- one Ir atom on free-standing pristine monolayer 1T-HfS2, where it lands, in a periodic sheet of 48 atoms: r2SCAN+rVV10 highest filled level relative to the vacuum (on the atom's side) -5.78 eV, lowest empty level relative to the vacuum (on the atom's side) -5.45 eV
- Cu single atom on defective free-standing 1H-WSe₂ monolayer with one missing W atom, adsorbed state reached from the upper face, periodic substrate layer of 80 atoms: HSE06+rVV10 on r2SCAN+rVV10 geometries highest filled level relative to the vacuum (on the atom's side) -5.28 eV, lowest empty level relative to the vacuum (on the atom's side) -4.58 eV
- one Pd atom on free-standing single-layer trigonal-prismatic (1H) MoS₂ with one top-face S vacancy, at 2% biaxial tensile strain, adsorbed state reached from the upper face, periodic substrate layer of 80 atoms: HSE06+rVV10 on r2SCAN+rVV10 geometries highest filled level relative to the vacuum (on the atom's side) -6.17 eV, lowest empty level relative to the vacuum (on the atom's side) -4.56 eV
- one Ir atom on free-standing monolayer 1H-MoS2 with a vacancy of one Mo and three of its S neighbours (cut from the upper face), where it lands from above, in a periodic sheet of 77 atoms: r2SCAN+rVV10 highest filled level relative to the vacuum (on the atom's side) -5.70 eV, lowest empty level relative to the vacuum (on the atom's side) -5.37 eV
- Zn single atom on defective free-standing 1H-MoS₂ monolayer with one missing Mo atom, adsorption minimum, periodically repeated 80-atom sheet: HSE06+rVV10 on r2SCAN+rVV10 geometries highest filled level relative to the vacuum (on the atom's side) -6.17 eV, lowest empty level relative to the vacuum (on the atom's side) -5.42 eV
- 1T-PtS₂ monolayer, free-standing, with one top-side S point vacancy and one Mn atom, adsorbed state reached from the upper face, periodic substrate layer of 47 atoms: r2SCAN+rVV10 highest filled level relative to the vacuum (on the atom's side) -6.14 eV, lowest empty level relative to the vacuum (on the atom's side) -4.67 eV
- single Ir atom on freestanding h-BN monolayer with a 21.8° tilt grain boundary of pentagon-heptagon (5-7) pairs containing B-B bonds, adsorbed state reached from the upper face, periodic substrate layer of 96 atoms: r2SCAN+rVV10 (remark: the cell has a second, opposite boundary) highest filled level relative to the vacuum (on the atom's side) -5.14 eV, lowest empty level relative to the vacuum (on the atom's side) -3.59 eV
- one Ta atom on free-standing monolayer 1H-WSe2 with two Se vacancies, one in each face and as close as they can be, where it lands, in a periodic sheet of 79 atoms: r2SCAN+rVV10 highest filled level relative to the vacuum (on the atom's side) -4.44 eV, lowest empty level relative to the vacuum (on the atom's side) -3.95 eV
- one Rh atom on free-standing monolayer 1H-MoS2 with two neighbouring S vacancies in the upper face, where it lands from above, in a periodic sheet of 79 atoms: r2SCAN+rVV10 highest filled level relative to the vacuum (on the atom's side) -5.67 eV, lowest empty level relative to the vacuum (on the atom's side) -5.11 eV
- Ag single atom on free-standing 1L 1H-MoS₂ with an opposite-face S divacancy at minimum separation, at 2% biaxial tensile strain, adsorption minimum, periodically repeated 79-atom sheet: r2SCAN+rVV10 highest filled level relative to the vacuum (on the atom's side) -5.23 eV, lowest empty level relative to the vacuum (on the atom's side) -4.71 eV
- individual Cr atom on a free-standing 1H-MoSe₂ monolayer in which O occupies one Se site of the upper Se plane, adsorbed state reached from the upper face, periodic substrate layer of 81 atoms: HSE06+rVV10 on r2SCAN+rVV10 geometries highest filled level relative to the vacuum (on the atom's side) -4.21 eV, lowest empty level relative to the vacuum (on the atom's side) -3.82 eV
- Au single atom on defective free-standing 1H-WSe₂ monolayer with one missing W atom, adsorbed state reached from the upper face, periodic substrate layer of 80 atoms: HSE06+rVV10 on r2SCAN+rVV10 geometries highest filled level relative to the vacuum (on the atom's side) -5.16 eV, lowest empty level relative to the vacuum (on the atom's side) -4.39 eV
- single Re adatom on a free-standing pristine 1T-HfSe₂ monolayer, adsorption minimum, periodically repeated 48-atom sheet: r2SCAN+rVV10 highest filled level relative to the vacuum (on the atom's side) -5.16 eV, lowest empty level relative to the vacuum (on the atom's side) -4.87 eV
- one Pt atom on free-standing monolayer 1H-WSe2 with one W vacancy, where it lands from above, in a periodic sheet of 80 atoms: r2SCAN+rVV10 highest filled level relative to the vacuum (on the atom's side) -4.96 eV, lowest empty level relative to the vacuum (on the atom's side) -4.37 eV
- one Sb atom on free-standing monolayer 1H-WS2 with two neighbouring S vacancies in the upper face, where it lands from above, in a periodic sheet of 79 atoms: r2SCAN+rVV10 highest filled level relative to the vacuum (on the atom's side) -5.79 eV, lowest empty level relative to the vacuum (on the atom's side) -5.43 eV
- free-standing h-BN monolayer with one B vacancy and one Au adatom, at 4% biaxial tensile strain, adsorption minimum, periodically repeated 71-atom sheet: r2SCAN+rVV10 highest filled level relative to the vacuum (on the atom's side) -5.53 eV, lowest empty level relative to the vacuum (on the atom's side) -4.08 eV
- isolated Zr atom on a suspended pristine 1H-MoS₂ monolayer, adsorption minimum, periodically repeated 81-atom sheet: HSE06+rVV10 on r2SCAN+rVV10 geometries highest filled level relative to the vacuum (on the atom's side) -4.71 eV, lowest empty level relative to the vacuum (on the atom's side) -3.72 eV
- single Mo adatom on a free-standing pristine 1T-PtSe₂ monolayer, adsorption minimum, periodically repeated 48-atom sheet: r2SCAN+rVV10 (remark: the spin state depends on the k-mesh) highest filled level relative to the vacuum (on the atom's side) -4.66 eV, lowest empty level relative to the vacuum (on the atom's side) -4.25 eV
- one Hf atom on free-standing monolayer 1H-WS2 with two neighbouring empty S columns, where it lands, in a periodic sheet of 77 atoms: HSE06+rVV10 on r2SCAN+rVV10 geometries highest filled level relative to the vacuum (on the atom's side) -5.54 eV, lowest empty level relative to the vacuum (on the atom's side) -4.15 eV
- single Sb adatom on a free-standing pristine 1T-SnS₂ monolayer, adsorption minimum, periodically repeated 48-atom sheet: HSE06+rVV10 on r2SCAN+rVV10 geometries (remark: the spin state depends on the k-mesh) highest filled level relative to the vacuum (on the atom's side) -5.23 eV, lowest empty level relative to the vacuum (on the atom's side) -4.74 eV